DFT (r2SCAN) predicts that ordered Sn0.125Ge0.875Se (space group Cm) (remark: doubtful: it includes the strain energy of another functional's geometry) has an enthalpy of formation of -0.2 eV/atom.
r2SCAN+rVV10 gives Mo2PS2 (space group R-3m) (at 6 GPa) a density of states within about 0.2 eV of the Fermi energy of 0.611 states/eV per atom.
DFT (LDA) predicts that SbFeO3 (space group P4mm) (remark: doubtful) has a hole effective mass (harmonic mean over directions) of 2.452 mₑ.
DFT (r2SCAN) gives Al6CuIr (space group P-6m2) (at 2.5 GPa) a lattice parameter a of 4.269 Å, a c-axis length of 7.567 Å, a density of 5.807 g/cm^3, a mean nearest-neighbour distance of 2.472 Å, a shortest Al–neighbor distance in the first coordination shell of 2.465 Å and a distance from aluminum to the furthest atom in its first coordination sphere of 2.794 Å.
DFT (PBEsol) predicts that PbSb2O6-type CaSb2O6 (under uniaxial strain of +0.75% in the [1-100] direction) has a static k value of 10.
DFT (PBEsol) gives AgYOSe (space group R3m) (at 8 GPa) a calculated E_gap of 0.4 eV.
rVV10 predicts that Pb2ScTaO6 (space group Pmm2) (remark: doubtful) has a hole effective mass (harmonic mean over directions) of 0.593 mₑ.
DFT (PBE) predicts that NiPtSi2 (space group Pmn21) (+0.8% equibiaxial strain in (100)) has an average volume per atom of 14 Å³ per atom.
MACE-MPA-0+D3(BJ) (machine-learned potential) predicts that tetradymite-type Sb2SeTe2 (+0.75% equibiaxial strain in (0001)) has an elastic strain energy of 0.551 meV/atom and an average in-plane stress (tensile positive) of 0.391 GPa.
DFT (PBE) predicts that Y2GeSiO7 (space group Cm) (uniaxially strained by -1.5% along [001], zero transverse strain) has a calculated direct band gap of 4.453 eV.
DFT (r2SCAN) gives rock-salt VO (space group Fm-3m) (remark: not the ground state; doubtful) a density of 6.130 g/cm^3, a mean nearest-neighbour distance of 2.085 Å, a lattice parameter a of 4.171 Å and a mean distance between the oxygen site and the 6 closest atoms of 2.085 Å. When it is measured, the density is 5.758 g/cm³ (rock-salt, 287 K) and a = 4.093 Å (rock-salt).
PBE+U gives Bi6In2Gd5 (space group P2/m) a maximum local spin moment of 7.000 μ_B.
DFT (LDA) gives W3VS8 (space group Imm2) (+0.5% uniaxial strain along [100]) an average volume per atom of 17 Å³ per atom.
DFT (r2SCAN) gives W2CdMgO8 (space group P2) (under uniaxial strain of +1.2% in the [001] direction) (remark: doubtful) a conduction-band effective mass of 3.08 mₑ.
optB88-vdW gives Ge2Bi2Te5 (space group Cm) (remark: without LO-TO splitting) a maximum zone-center phonon frequency (no LO-TO splitting) of 158 cm^-1.
optB88-vdW gives SnTi2Ba3O9 (space group P4/mmm) a conduction-band effective mass of 0.66 mₑ.